Computed values

r2SCAN run on La4As2Se3 (Immm) finished: bulk modulus = 51 GPa
r2SCAN run on Ga3 La1 Ni1 (I4mm), (112)-oriented surface (remark: on the Ni side of (112), next to La and Ni) finished: energy of H2O's fragments side by side in r2SCAN = -1.56 eV
r2SCAN run on Hf6 N7 Rb1 (P3m1) finished: bulk modulus = 199 GPa
r2SCAN+rVV10 run on (NH4)2Cd(NH3)2(C2O4)Cl2 (P2/c) finished: volume = 9.4 Å³ per atom
PBEsol, at the ground state's structure run on Cs3 I9 Y2 (P-3m1) finished: estimated depth of Ce³⁺'s 5d level below the conduction band = 0.58 eV
HSE06 run on As2 Cu5 Li1 S8 (Pm) finished: computed band gap = 1.15 eV
r2SCAN+rVV10 run on Ba1 Bi2 Pd1 Rh1 (P21/m), (013)-oriented surface finished: work function = 3.68 eV
r2SCAN run on Bi4 F2 O5 (P21) finished: volume = 17.9 Å³ per atom
HSE06 run on hematite (iron sesquioxide) finished: formation energy = -1.76 eV per atom; vs lab value: formation enthalpy = -824.2 kJ/mol (haematite, 298.15 K)
r2SCAN run on Bi1 Gd15 O24 (R3) (remark: the magnetic order is undecided) finished: magnetic moment = 0.17 μB per atom
r2SCAN run on N8 Sc4 Ti3 W1 (Pmmn), (101)-oriented surface finished: work function = 2.91 eV
r2SCAN+rVV10 run on PbGe5O12 (P-31m) finished: density = 7.13 g/cm³, cohesive energy = 4.90 eV/atom